Computed values

## (101)-oriented K2SCl4Br2 surface [I4/m], 22.7-Å-thick slab
MS1 results
calculated band-gap energy: 2.1 eV

## (100)-oriented InBa2O3Br surface [P4/nmm], 4.2-Å-thick slab
PBEsol results
calculated band-gap energy: 2.0 eV

## hafnium platinum sulfide (Hf4PtS10) [C2/m], nanosheet, 1L
HSE06+D3(BJ) results
calculated band-gap energy: 2.1 eV

## cesium sodium tantalum sulfide (CsNa2TaS4) [I-42m]
HSE06 results
calculated band-gap energy: 3.6 eV